Computed values

formula  symmetry  theory  result  experimental value
cubic MoZn6  Fm-3m, cubic  r2SCAN meta-GGA  strongest Raman line efficiency 0 ×10⁻⁹ per cm per sr; total Raman efficiency 0 ×10⁻⁹ per cm per sr  -
rock-salt HoSe  Fm-3m  r2SCAN meta-GGA  strongest Raman line efficiency 0 ×10⁻⁹ per cm per sr; total Raman efficiency 0 ×10⁻⁹ per cm per sr  -
SrO  Pm-3m  r2SCAN meta-GGA  strongest Raman line efficiency 0 ×10⁻⁹ per cm per sr; total Raman efficiency 0 ×10⁻⁹ per cm per sr; mean electronic permittivity 4.09  SrO (NaCl type, Fm-3m): electronic permittivity = 3.31
antiperovskite Sc3SnC  -  r2SCAN meta-GGA  strongest Raman line efficiency 0 ×10⁻⁹ per cm per sr; total Raman efficiency 0 ×10⁻⁹ per cm per sr  -
tetragonal SrVHO2  P4/mmm, tetragonal  r2SCAN meta-GGA  strongest Raman line efficiency 0 ×10⁻⁹ per cm per sr; total Raman efficiency 0 ×10⁻⁹ per cm per sr  -
HfRh  Pm-3m  r2SCAN meta-GGA  strongest Raman line efficiency 0 ×10⁻⁹ per cm per sr; total Raman efficiency 0 ×10⁻⁹ per cm per sr  -
cubic ordered Zr0.75Ti0.25N  Pm-3m, cubic  r2SCAN meta-GGA  strongest Raman line efficiency 0 ×10⁻⁹ per cm per sr; total Raman efficiency 0 ×10⁻⁹ per cm per sr  -
L12 VIr3  -  r2SCAN meta-GGA  strongest Raman line efficiency 0 ×10⁻⁹ per cm per sr; total Raman efficiency 0 ×10⁻⁹ per cm per sr  -